According to r2SCAN+rVV10, Sr6N2Te3 [R-3c, no. 167] has a C11 of 84.5 GPa, a C12 of 25.7 GPa, a C13 of 17.0 GPa, a C33 of 102 GPa, a C44 of 23.8 GPa and a C14 of 1.5 GPa.
At the r2SCAN meta-GGA level, alpha-MoZnO4 shows a C44 of 25.9 GPa, a C55 of 23.8 GPa, a C66 of 30.7 GPa, a C14 of 6.4 GPa, a C15 of 1.5 GPa and a C16 of 7.9 GPa.
At the r2SCAN+U level, ZrCeF7 [P21, no. 4] shows a C11 of 77.8 GPa, a C12 of 49.6 GPa, a C13 of 24.3 GPa, a C22 of 56.6 GPa, a C23 of 16.9 GPa and a C33 of 113 GPa.
At the r2SCAN+U level, MgFeV(P2O7)2 [P1] shows a C11 of 148 GPa, a C12 of 48.3 GPa, a C13 of 44.4 GPa, a C22 of 134 GPa, a C23 of 49.9 GPa and a C33 of 113 GPa.
At the r2SCAN meta-GGA level, CuIrZrHf [F-43m, no. 216] shows a C11 of 219 GPa, a C12 of 148 GPa and a C44 of 48.7 GPa.
At the r2SCAN meta-GGA level, ordered Ba0.5Sr0.5Si2O2N2 [P1, no. 1] shows a C11 of 197 GPa, a C12 of 72.0 GPa, a C13 of 63.8 GPa, a C22 of 236 GPa, a C23 of 28.3 GPa and a C33 of 238 GPa.
At the r2SCAN+rVV10 level, Zn2CdTe3 [Cc, no. 9] shows a C46 of -7.1 GPa.
At the r2SCAN meta-GGA level, Au5Cu4 [I4/mmm, no. 139] shows a C11 of 182 GPa, a C12 of 143 GPa, a C13 of 148 GPa, a C33 of 167 GPa, a C44 of 54.0 GPa and a C66 of 28.9 GPa.
At the r2SCAN meta-GGA level, In4Pt2LaCa [Amm2, no. 38] shows a C11 of 102 GPa, a C12 of 79.6 GPa, a C13 of 57.4 GPa, a C22 of 136 GPa, a C23 of 59.2 GPa and a C33 of 107 GPa.
At the r2SCAN meta-GGA level, Y2B5 [C2/c, no. 15] shows a C11 of 265 GPa, a C12 of 28.3 GPa, a C13 of 63.9 GPa, a C22 of 339 GPa, a C23 of 43.7 GPa and a C33 of 308 GPa.
At the r2SCAN+rVV10 level, LaYS3 [P21/m] shows a C11 of 123 GPa, a C12 of 50.7 GPa, a C13 of 54.3 GPa, a C22 of 143 GPa, a C23 of 42.0 GPa and a C33 of 112 GPa.
According to r2SCAN meta-GGA, La3Rh2 [R-3] has a C11 of 70.1 GPa, a C12 of 50.3 GPa, a C13 of 50.0 GPa, a C33 of 74.7 GPa, a C44 of 14.0 GPa and a C14 of 0.4 GPa.
At the r2SCAN meta-GGA level, Zn10YCa [Pmmm, no. 47] shows a C44 of 44.6 GPa, a C55 of 60.2 GPa and a C66 of 60.2 GPa.
At the r2SCAN meta-GGA level, Co3MnC [Pm-3m, no. 221] shows a C11 of 348 GPa, a C12 of 144 GPa and a C44 of 84.6 GPa.
According to r2SCAN meta-GGA, Dy3Co6Sn5 [Immm] has a C11 of 188 GPa, a C12 of 69.3 GPa, a C13 of 76.7 GPa, a C22 of 161 GPa, a C23 of 61.0 GPa and a C33 of 164 GPa.
At the r2SCAN+rVV10 level, CuSiF6·4H2O [P21/c, no. 14] shows a C11 of 46.3 GPa, a C12 of 19.2 GPa, a C13 of 31.0 GPa, a C22 of 88.4 GPa, a C23 of 15.8 GPa and a C33 of 58.0 GPa.
According to r2SCAN+rVV10, AgSeO3 [C2/m, no. 12] (remark: elastically unstable) has a C44 of -4.1 GPa, a C55 of 16.1 GPa, a C66 of 15.5 GPa, a C15 of -1.8 GPa, a C25 of 7.4 GPa and a C35 of -4.1 GPa.
According to r2SCAN+rVV10, C24H20FeN10O2 [P-1, no. 2] has a C24 of 1.5 GPa, a C25 of 0.9 GPa, a C26 of -11.5 GPa, a C34 of 13.0 GPa, a C35 of -6.2 GPa and a C36 of -11.9 GPa.
At the r2SCAN+rVV10 level, CdRbCl3 [Pnma, no. 62] shows a C11 of 32.0 GPa, a C12 of 19.3 GPa, a C13 of 19.3 GPa, a C22 of 46.6 GPa, a C23 of 18.1 GPa and a C33 of 38.5 GPa.
According to r2SCAN meta-GGA, MoTa7 [Cmmm, no. 65] has a C44 of 64.2 GPa, a C55 of 62.0 GPa and a C66 of 68.9 GPa.
According to r2SCAN meta-GGA, RhScLa2O6 [P21/c, no. 14] has a C11 of 277 GPa, a C12 of 164 GPa, a C13 of 120 GPa, a C22 of 241 GPa, a C23 of 105 GPa and a C33 of 326 GPa.
According to r2SCAN meta-GGA, W2InNaO8 [P2/c, no. 13] has a C44 of 64.1 GPa, a C55 of 49.8 GPa, a C66 of 31.6 GPa, a C15 of 0.2 GPa, a C25 of -16.6 GPa and a C35 of 14.4 GPa.
According to r2SCAN meta-GGA, AuCoMg2N [P4/mmm, no. 123] has a C11 of 185 GPa, a C12 of 53.8 GPa, a C13 of 77.3 GPa, a C33 of 321 GPa, a C44 of 63.5 GPa and a C66 of 55.5 GPa.
According to r2SCAN meta-GGA, GaAuAgCu [F-43m, no. 216] has a C11 of 131 GPa, a C12 of 128 GPa and a C44 of 57.7 GPa.